Computed values

Within transition-state theory on rev-vdW-DF2//r2SCAN+rVV10, the etch step (*O)3SiF + H2O(g) → (*O)2SiF(OH) + *OH (H2O breaking the Si-O back bond) on α-quartz SiO2(10-10) with 7.6 vicinal silanols per 100 Å² (1.31 nm² surface cell) (remark: r2SCAN+rVV10 missed its lab check on barriers) is found to have a log10 of the reaction rate per free site in s⁻¹ from the gas phase at 1 Torr and 250 °C of -5.5, a log10 of the reaction rate per free site in s⁻¹ from the gas phase at 1 Torr and 600 °C of -2.6, a base-10 logarithm of the first-order rate constant in s⁻¹ for reaction of the adsorbed reactant at 25 °C of -11.6, a base-10 logarithm of the first-order rate constant in s⁻¹ for reaction of the adsorbed reactant at 250 °C of -1.5 and a base-10 logarithm of the first-order rate constant in s⁻¹ for reaction of the adsorbed reactant at 600 °C of 3.8.